First-principles data

Task: estimate the HSE06 result for Li₄CuSbO₅ [C2/m].
Answer: computed direct band gap 4.07 eV

Task: estimate the r²SCAN result for ordered Na₁.₇₅Li₀.₂₅O [R3m].
Answer: density ρ 2.40 g/cm3 and E_coh per atom 3.11 eV/atom

Task: estimate the HSE06 result for calcium cadmium sulfide (CaCdS₂) [R3̄m].
Answer: atomic volume 21.7 Å3/atom

Task: estimate the r²SCAN result for Cs₃Nb(O₂)₄ [I4̄2m].
Answer: r2SCAN high-frequency relative permittivity 2.81